Computed values

- CrCoPt6 (#99), (001) in-plane biaxial strain of +2%: r²SCAN+rVV10 magnetic moment 0.00 μB/atom
- CrSeS (#156): PBEsol+DMFT largest lasting moment of a d shell in the paramagnet 2.530 μB, largest instantaneous moment of a d shell 2.952 μB
- ZnIn2GeO6 (P-6m2): MACE-MPA-0 (machine-learned potential) formation energy -1.58 eV/atom
- Ni2CuSb (#123): DFT-r2SCAN formation energy -0.03 eV/atom